Computed values

According to PBEsol, 1/2⟨111⟩ edge dislocation with an W interstitial in tungsten (space group Im-3m) (dislocation with b = 1/2⟨111⟩ lying along ⟨112⟩ in the (110) slip plane, defect–image distance 7.7 Å along the line) has a distance of its best site from the core's centre of 1.8 Å and an excess Voronoi volume of its best site in the clean core of 12.9 %.

At the r2SCAN level, Si on an interstitial site at the Shockley partial with a 30° angle between Burgers vector and dislocation line in silicon (space group Fd-3m) (Burgers vector 1/6⟨112⟩, line along ⟨110⟩, glide plane (111), core structure: glide set, with its core atoms paired along the line, one defect per 15.4 Å of line) shows a distance of its best site from the core's centre (charge 0) of 2.1 Å and an excess Voronoi volume of its best site in the clean core (charge 0) of 5.0 %.

According to r2SCAN, a vacant Ge site at the Shockley partial with a 30° angle between line and Burgers vector in germanium (space group Fd-3m) (Burgers vector 1/6⟨112⟩, line along ⟨110⟩, glide plane (111), core structure: glide set, with its core atoms paired along the line, one defect per 16.1 Å of line) has a distance of its best site from the core's centre (charge -1) of 2.1 Å and an excess Voronoi volume of its best site in the clean core (charge -1) of 8.5 %.

At the r2SCAN level, Si self-interstitial at the Si-core basal 30° Shockley partial in silicon carbide (space group P63mc) (4H polytype, Burgers vector 1/3⟨1-100⟩, line along ⟨11-20⟩, glide plane (0001), core structure: glide set, with its core atoms paired along the line, one defect per 12.3 Å of line) shows a distance of its best site from the core's centre (charge +1) of 1.7 Å and an excess Voronoi volume of its best site in the clean core (charge +1) of 3.3 %.

According to PBEsol, the Mo vacancy at the 1/2⟨111⟩ 71° mixed dislocation in molybdenum (space group Im-3m) (dislocation with b = 1/2⟨111⟩ lying along ⟨111⟩ in the (110) slip plane, defect–image distance 8.1 Å along the line) has a distance of its best site from the core's centre of 1.0 Å.

At the PBEsol level, 1/2⟨110⟩ edge dislocation with an Rh interstitial in rhodium (space group Fm-3m) (dislocation with b = 1/2⟨110⟩ lying along ⟨112⟩ in the (111) slip plane, defect–image distance 9.3 Å along the line) shows a distance of its best site from the core's centre of 3.2 Å and an excess Voronoi volume of its best site in the clean core of 3.6 %.

At the r2SCAN level, the N vacancy at the threading edge (a-type) dislocation in AlN (space group P63mc) (Burgers vector 1/3⟨11-20⟩, line along [0001], glide plane (1-100), core structure: 4 ring, one defect per 10.0 Å of line) shows a distance of its best site from the core's centre (charge +1) of 1.8 Å and an excess Voronoi volume of its best site in the clean core (charge +1) of -3.2 %.